First-principles data

crystal, space group, case, method, result, measured
triclinic Ti4TeO11, "P-1, triclinic", temperature: 300, DFT-HSE06, lattice thermal conductivity in its best direction at 300 K by the Boltzmann equation in HSE06 5.40 W/(m K); mean lattice thermal conductivity with one isotope of each element at 300 K by the Boltzmann equation in HSE06 3.72 W/(m K); share of the heat-carrying phonons' scattering that is by four-phonon collisions at 300 K by the Boltzmann equation in HSE06 12.7 %; free path beyond which half of the heat is carried at 300 K by the Boltzmann equation in HSE06 13.8 nm; lattice thermal conductivity along a at 300 K by the Boltzmann equation in HSE06 3.09 W/(m K); lattice thermal conductivity along b at 300 K by the Boltzmann equation in HSE06 5.38 W/(m K), -
rhombohedral Sn13Te10S3, "R3, rhombohedral", -, r2SCAN+rVV10, magnetic moment 0.00 μB/atom, -
hexagonal Na2MgSn, "P63/mmc, hexagonal", "temperature: 600, bands: hse06, carriers: holes, doping: 19", strained cells' stresses (r2SCAN), "longitudinal modulus, as AMSET was given it 54 GPa", -
rhombohedral Sr7CaTa6V2O24, "R32, rhombohedral", "wavelength: 555, thickness: 200", DFT-r2SCAN, contrast of the reflectance between polarisations at 555 nm 1 points, -
monoclinic MgCdSb2, "P21/c, monoclinic", temperature: 300, "Boltzmann equation in PET-MAD, on a structure that the potential relaxed and DFT didn't", share of the lattice thermal conductivity that is tunnelling between modes at 300 K by the Boltzmann equation in a learned potential 9.00 %; share of the heat-carrying phonons' scattering that is by four-phonon collisions at 300 K by the Boltzmann equation in a learned potential 13.0 %; free path beyond which half of the heat is carried at 300 K by the Boltzmann equation in a learned potential 57.9 nm; lattice thermal conductivity along a at 300 K by the Boltzmann equation in a learned potential 1.40 W/(m K); lattice thermal conductivity along b at 300 K by the Boltzmann equation in a learned potential 1.11 W/(m K); lattice thermal conductivity along c at 300 K by the Boltzmann equation in a learned potential 1.30 W/(m K), -
hexagonal gallium nitride, "P63mc, hexagonal", temperature: 300, "Boltzmann equation in PET-MAD, on a structure that the potential relaxed and DFT didn't", "mean lattice thermal conductivity at 300 K by the Boltzmann equation in a learned potential 168.56 W/(m K); lattice thermal conductivity in its best direction at 300 K by the Boltzmann equation in a learned potential 179.60 W/(m K); lattice thermal conductivity in its worst direction at 300 K by the Boltzmann equation in a learned potential 146.50 W/(m K); ratio of the best direction's lattice thermal conductivity to the worst's at 300 K by the Boltzmann equation in a learned potential 1.23; mean lattice thermal conductivity with one isotope of each element at 300 K by the Boltzmann equation in a learned potential 230.92 W/(m K); mean width of the phonons, as a share of their frequency, at 300 K by the Boltzmann equation in a learned potential 0.16 %", "GaN (phase not stated): thermal conductivity = 2.3 W/(cm K), or 230 W/(m K) (single crystal, 298 K, freestanding, 200 um thick, steady-state four-probe)"
Ga3Rh5O12, R3, -, DFT-r2SCAN, formation energy -1.31 eV/atom, -
hexagonal zirconium nitride, "P63/mmc, hexagonal", spin-orbit: if heavy, DFT-r2SCAN, "resistivity at 300 K of a square wire 8 nm wide in r2SCAN, with any correction for spin-orbit coupling 35.9 μΩ cm", -